DFT results

interstitial O near the interface of amorphous ZrO2 on amorphous Al2O3, 2.7 Å into the amorphous Al2O3 from interface 1, bonded to 1 Al + 1 O at charge +2, bonded to 2 Al + 1 Zr at charge -2
functional: HSE06
remark: one site in one model; a metastable level; this method missed its lab check
Et − Ev (+2/+1), a-ZrO2: 1.57 eV
(+2/+1) charge transition level below the CBM of amorphous ZrO2: 3.50 eV
Et − Ev (+2/+1), a-Al2O3: 1.52 eV
(+2/+1) charge transition level below the CBM of amorphous Al2O3: 3.91 eV
Et − Ev (+1/0), a-ZrO2: 1.14 eV
(+1/0) charge transition level below the CBM of amorphous ZrO2: 3.92 eV

H-decorated O vacancy near the interface of amorphous ZrO2 on amorphous SiO2, within non-crystalline ZrO2, 0.3 Å from interface no. 1
functional: TASK
remark: one site in one model; a metastable level in HSE06; includes a wider rearrangement of the stack; its depth differs with its charge; the same calculation in HSE06 missed its lab check
Et − Ev (0/-1), a-ZrO2: 2.82 eV